Q: What does DFT (PBEsol) give for BaSrZn2O2S2 [Amm2]?
A: The a is 5.952 Å, the b is 3.852 Å, the c lattice constant is 12.56 Å, the crystallographic density Dx is 5.211 g cm⁻³, the mean NN distance is 2.246 Å and the minimum distance between any two atoms is 1.967 Å.

Q: What does DFT (PBE) give for the (110) surface of Ti [Fm-3m] (14.3 Å film) (remark: doubtful: it includes the strain energy of another functional's geometry)?
A: The surface formation energy is 1.9 J/m^2.
Measurements on Ti (phase not stated) find a mean surface energy of 1.7 J/m² (high temperature, printed temperature unit doubtful).

Task: estimate the DFT (PBE) result for a (110)-oriented surface of L21 Co2MnSi (3.9 Å film) (remark: doubtful: it includes the strain energy of another functional's geometry).
Answer: surface formation energy 2.3 J/m^2

Q: What does PET-OMAD-S (machine-learned potential) give for GeSi3W2 [Amm2, #38]?
A: The Voigt–Reuss–Hill shear modulus is 161.4 GPa and the Young's modulus (Voigt–Reuss–Hill average) is 384.8 GPa.

Q: What does DFT (PBEsol) give for GaInPSb [P3m1, #156]?
A: The cell volume per atom is 27 Å³/atom.

Q: What does DFT (PBEsol) give for a neutral vacant Sb site in AlInPSb [Pmm2, #25] (32-atom cell)?
A: The mean radial shift ⟨Δr⟩ of the defect's first neighbours (negative if inward) is -0.461 Å and the max. displacement of host atoms is 0.694 Å.

Q: What does PBEsol+D3(BJ) give for As2GaIn4Sb3 [Cm, #8]?
A: The cell volume per atom is 30 Å³/atom.

Task: estimate the DFT (r2SCAN) result for a (010)-oriented surface of alumotantite (AlO4Ta) (16.9 Å film).
Answer: surface formation energy 1.5 J/m^2